Simulation summary

[HSE06 on r2SCAN+rVV10 geometries] wurtzite Al₀.₇₅Sc₀.₂₅N containing 16.7 at.% lanthanum relative to total cations, (0001) film at -1% biaxial strain, one quasi-random Al28Sc12La8N48 cell, lowest unconstrained path found for polarization reversal in 48 formula units (remark: the saddle is unconfirmed): computed energy band gap (at the transition state) = 2.9 eV
[HSE06 on r2SCAN+rVV10 geometries] t-Hf₀.₅Zr₀.₅O₂ (space group P42/nmc) co-doped with 6.25% Al and 6.25% Sc on cation sites plus 3.12% compensating V_O per O site, stress-free, one quasi-random Hf14Zr14Al2Sc2O62 cell (remark: not checked against measurements; the tetragonal cell is distorted, and is tetragonal only on average): computed energy band gap (counting any defect levels) = 5.7 eV
[r2SCAN+rVV10] 180° ferroelectric domain wall lying in the (10-10) plane of wurtzite BN, the zigzag inversion boundary IDB*, at +2% biaxial strain across the polar axis (remark: not checked against measurements; small changes of the gap are unreliable): computed energy band gap (of a single domain, on the supercell's k-mesh) = 6.0 eV, computed energy band gap (with the walls, on the supercell's k-mesh) = 5.9 eV, ΔE_VBM relative to a single domain = 0.00 eV, conduction band minimum relative to that of a single domain = -0.08 eV
[DFT-HSE06] wurtzite BeO containing 50 at.% magnesium relative to total cations, stress-free, one quasi-random Be24Mg24O48 cell (remark: this method missed its lab check): computed energy band gap (counting any defect levels) = 6.2 eV
[DFT-HSE06] monoclinic (P21/c) Hf0.5Zr0.5O2 with Ga on 9.38% of the cation sites and V on 9.38% of the cation sites, stress-free, one quasi-random Hf13Zr13Ga3V3O64 cell (remark: not checked against measurements): computed energy band gap (counting any defect levels) = 3.7 eV
[HSE06 on r2SCAN+rVV10 geometries] Pca2₁ HfO₂ with La on 6.25% and Mo on 3.12% of the cation sites, stress-free, one quasi-random Hf29La2MoO64 cell, uniform polarization reversal with the polar and spacer layers swapping roles (remark: another path to the same state is lower): computed energy band gap (at the transition state) = 3.6 eV
[HSE06 on r2SCAN+rVV10 geometries] zinc blende ZnO with Ca on 33.3% of the cation sites, stress-free, one quasi-random Zn32Ca16O48 cell (remark: this method missed its lab check): computed energy band gap (counting any defect levels) = 3.3 eV
[HSE06 on r2SCAN+rVV10 geometries] 2D heterojunction of monolayer SnSe₂ and polar α-In₂Se₃-structured monolayer Ga₂Se₃, 1×1 on 1×1 cells, the polar layer strained to fit, the polar layer's dipole towards SnSe2, which lies on its fourfold side (remark: not checked against measurements): computed energy band gap = 0.4 eV
[HSE06 on r2SCAN+rVV10 geometries] Pca2₁ ZrO₂ with Al on 6.25% and Ta on 6.25% of the cation sites, stress-free, one quasi-random Zr28Al2Ta2O64 cell, uniform polarization reversal through the tetragonal structure: computed energy band gap (at the transition state) = 5.4 eV
[HSE06 on r2SCAN+rVV10 geometries] 1L-NbOI₂ (NbOI₂-type), at -2% biaxial strain, relaxed from a polar start (remark: not checked against measurements; it has no polar well): computed energy band gap = 1.5 eV
[HSE06 on r2SCAN+rVV10 geometries] Si-doped, O-deficient polar orthorhombic Pca2_1 Hf₀.₅Zr₀.₅O₂ with Si on 6.25% of cation sites and uncompensated vacancies on 3.12% of O sites, stress-free, one quasi-random Hf15Zr15Si2O62 cell (remark: not checked against measurements; the polar phase is strongly distorted): computed energy band gap (counting any defect levels) = 2.2 eV
[HSE06 on r2SCAN+rVV10 geometries] wurtzite Al₀.₆₇Sc₀.₃₃N containing 4.17 at.% indium relative to total cations, stress-free, one quasi-random Al30Sc16In2N48 cell, lowest unconstrained path found for polarization reversal in 48 formula units: computed energy band gap (at the transition state) = 4.1 eV